DFT results

[HSE] monoclinic HfO₂, Ca replacing Hf complexed with H in an interstitial position, M_tot = 0 μ_B at q = +1, M_tot = 1 μ_B at q = 0, metastable state at q = 0 (remark: one charge is never the lowest (negative U); one vibration describes it poorly; from an extrapolated curve; such values missed their lab check): Huang-Rhys parameter for charge state +1, from the relaxed geometry of charge state 0 = 33
[r²SCAN] Cu2O [Pn-3m], interstitial H, net spin 1 μB at charge 0 and 0 μB at charge -1, in a metastable form at charge 0 (remark: one vibration describes it poorly; such values missed their lab check): Huang-Rhys parameter for charge state 0, from the relaxed geometry of charge state -1 = 6.4, effective phonon energy ħΩ in charge state 0, along the 0/-1 configuration coordinate = 12 meV, Huang-Rhys parameter for charge state -1, from the relaxed geometry of charge state 0 = 5.6, effective phonon energy ħΩ in charge state -1, along the 0/-1 configuration coordinate = 14 meV, full width at half maximum of the emission band at 0 K for electron capture at charge 0 = 0.12 eV
[HISS] 4H-SiC, As replacing Si complexed with H in an interstitial position, at the h site of Si, total magnetic moment 0 μ_B for q = +2 and 1 μ_B for q = +1, metastable configuration for q = +1 (remark: one charge is never the lowest (negative U); the pair isn't bound at some charges; one vibration describes it poorly; such values missed their lab check): Huang-Rhys parameter for charge state +2, from the relaxed geometry of charge state +1 = 22, effective phonon energy ħΩ in charge state +2, along the +2/+1 configuration coordinate = 137 meV, effective phonon energy ħΩ in charge state +1, along the +2/+1 configuration coordinate = 79 meV
[DD-r2SCAN] baddeleyite (ZrO₂), Cd replacing Zr, net spin moment: 0 μB for charge 0, 1 μB for charge -1 (remark: a lower electronic state was found; one charge is never the lowest (negative U); one vibration describes it poorly; from an extrapolated curve; such values missed their lab check): Huang-Rhys parameter for charge state -1, from the relaxed geometry of charge state 0 = 140
[HISS] α-Al₂O₃, C replacing O, net spin moment: 1 μB for charge +1, 2 μB for charge 0 (remark: one charge is never the lowest (negative U); a lower electronic state was found; one vibration describes it poorly; such values missed their lab check): Huang-Rhys parameter for charge state +1, from the relaxed geometry of charge state 0 = 23, effective phonon energy ħΩ in charge state +1, along the +1/0 configuration coordinate = 82 meV, Huang-Rhys parameter for charge state 0, from the relaxed geometry of charge state +1 = 97, effective phonon energy ħΩ in charge state 0, along the +1/0 configuration coordinate = 55 meV
[HSE] CaF2 [Fm-3m], interstitial F, net spin 0 μB at charge +1 and 1 μB at charge 0 (remark: the spin is unsure; may be a broken-symmetry spin state; one vibration describes it poorly; such values missed their lab check): Huang-Rhys parameter for charge state +1, from the relaxed geometry of charge state 0 = 49, effective phonon energy ħΩ in charge state +1, along the +1/0 configuration coordinate = 24 meV, Huang-Rhys parameter for charge state 0, from the relaxed geometry of charge state +1 = 99, effective phonon energy ħΩ in charge state 0, along the +1/0 configuration coordinate = 25 meV, full width at half maximum of the emission band at 0 K for electron capture at charge +1 = 0.52 eV
[r²SCAN] diamond cubic Si [Fd-3m], Bi on Si's site next to interstitial Si, net spin 1 μB at charge +2 and 0 μB at charge +1, in a metastable form at charge +2 (remark: one charge is never the lowest (negative U); the pair isn't bound at some charges; one vibration describes it poorly; such values missed their lab check): Huang-Rhys parameter for charge state +2, from the relaxed geometry of charge state +1 = 17, effective phonon energy ħΩ in charge state +2, along the +2/+1 configuration coordinate = 24 meV, effective phonon energy ħΩ in charge state +1, along the +2/+1 configuration coordinate = 18 meV
[DD-r2SCAN] α-quartz GeO2 [P3121], Mg on Ge's site, net spin 0 μB at charge 0 and 1 μB at charge -1, in a metastable form at charge -1 (remark: it has rearranged away from the named sites; one vibration describes it poorly; from an extrapolated curve; such values missed their lab check): Huang-Rhys parameter for charge state -1, from the relaxed geometry of charge state 0 = 80
[DD-r2SCAN] h-BN [P63/mmc], Al on B's site, net spin 0 μB at charge 0 and 1 μB at charge -1 (remark: one charge is never the lowest (negative U); one vibration describes it poorly; from an extrapolated curve; such values missed their lab check): Huang-Rhys parameter for charge state -1, from the relaxed geometry of charge state 0 = 49
[r²SCAN] alpha-quartz SiO₂ [P3₂21], C replacing O complexed with Cu in an interstitial position, M_tot = 0 μ_B at q = +3, M_tot = 1 μ_B at q = +2, metastable state at q = +2 (remark: the same atoms are lower as another defect; a lower electronic state was found; the pair isn't bound at some charges; an unsure charge correction; one vibration describes it poorly; such values missed their lab check): Huang-Rhys parameter for charge state +3, from the relaxed geometry of charge state +2 = 64, effective phonon energy ħΩ in charge state +3, along the +3/+2 configuration coordinate = 15 meV, Huang-Rhys parameter for charge state +2, from the relaxed geometry of charge state +3 = 60, effective phonon energy ħΩ in charge state +2, along the +3/+2 configuration coordinate = 19 meV, full width at half maximum of the emission band at 0 K for electron capture at charge +3 = 0.55 eV
[r²SCAN] wurtzite AlN [P6₃mc], O in an interstitial position, M_tot = 1 μ_B at q = -1, M_tot = 0 μ_B at q = -2, metastable state at q = -2 (remark: one charge is never the lowest (negative U); one vibration describes it poorly; such values missed their lab check): Huang-Rhys parameter for charge state -1, from the relaxed geometry of charge state -2 = 31, effective phonon energy ħΩ in charge state -1, along the -1/-2 configuration coordinate = 41 meV, Huang-Rhys parameter for charge state -2, from the relaxed geometry of charge state -1 = 36, effective phonon energy ħΩ in charge state -2, along the -1/-2 configuration coordinate = 44 meV, emission FWHM at 0 K for hole capture in charge state -2 = 0.46 eV
[DD-r2SCAN] monoclinic Ga₂O₃, Br replacing O, at the O site with 3 Ga neighbors (average distance 1.91 Å), spin moment 0 μB in the +3 charge state and 1 μB in the +2 charge state (remark: one charge is never the lowest (negative U); one vibration describes it poorly; from an extrapolated curve; such values missed their lab check): Huang-Rhys parameter for charge state +3, from the relaxed geometry of charge state +2 = 55
[r²SCAN] rock-salt MgO, N replacing O, net spin moment: 0 μB for charge +3, 1 μB for charge +2 (remark: it has rearranged away from the named sites; the spin is unsure; one charge is never the lowest (negative U); one vibration describes it poorly; one charge would lose its carrier to a band; from an extrapolated curve; such values missed their lab check): Huang-Rhys parameter for charge state +3, from the relaxed geometry of charge state +2 = 21
[DD-r2SCAN] zinc-blende GaP [F-43m], P-on-Ga antisite, net spin moment: 1 μB for charge +1, 0 μB for charge 0 (remark: one vibration describes it poorly; from an extrapolated curve; such values missed their lab check): Huang-Rhys parameter for charge state +1, from the relaxed geometry of charge state 0 = 56
[HISS] wurtzite ZnO [P63mc], Ir on Zn's site, net spin 2 μB at charge +1 and 3 μB at charge 0 (remark: a lower electronic state was found; one vibration describes it poorly; from an extrapolated curve; such values missed their lab check): Huang-Rhys parameter for charge state 0, from the relaxed geometry of charge state +1 = 62
[HSE] InGaZnO4 [P2/m], Al on Ga's site next to interstitial O, with its cations ordered, net spin 0 μB at charge +2 and 1 μB at charge +1 (remark: one vibration describes it poorly; from an extrapolated curve; such values missed their lab check): Huang-Rhys parameter for charge state +2, from the relaxed geometry of charge state +1 = 50, Huang-Rhys parameter for charge state +1, from the relaxed geometry of charge state +2 = 140
[HISS] tetragonal rutile SnO₂, N replacing O, M_tot = 1 μ_B at q = +4, M_tot = 2 μ_B at q = +3, metastable state at q = +4 (remark: it has rearranged away from the named sites; the same atoms are lower as another defect; one charge is never the lowest (negative U); an unsure charge correction; one vibration describes it poorly; from an extrapolated curve; such values missed their lab check): Huang-Rhys parameter for charge state +4, from the relaxed geometry of charge state +3 = 39, Huang-Rhys parameter for charge state +3, from the relaxed geometry of charge state +4 = 150
[r²SCAN] ZB GaAs, O replacing As complexed with an As monovacancy, M_tot = 1 μ_B at q = -1, M_tot = 0 μ_B at q = -2, metastable state at q = -1 (remark: one charge is never the lowest (negative U); the same atoms are lower as another defect; one vibration describes it poorly; such values missed their lab check): Huang-Rhys parameter for charge state -1, from the relaxed geometry of charge state -2 = 40, effective phonon energy ħΩ in charge state -1, along the -1/-2 configuration coordinate = 7 meV, Huang-Rhys parameter for charge state -2, from the relaxed geometry of charge state -1 = 37, effective phonon energy ħΩ in charge state -2, along the -1/-2 configuration coordinate = 13 meV, emission FWHM at 0 K for hole capture in charge state -2 = 0.11 eV
[HSE] 2H-WS₂ [P6₃/mmc], H in an interstitial position, M_tot = 0 μ_B at q = +1, M_tot = 1 μ_B at q = 0, metastable state at q = +1 (remark: one vibration describes it poorly; such values missed their lab check): Huang-Rhys parameter for charge state +1, from the relaxed geometry of charge state 0 = 11, effective phonon energy ħΩ in charge state +1, along the +1/0 configuration coordinate = 61 meV, effective phonon energy ħΩ in charge state 0, along the +1/0 configuration coordinate = 60 meV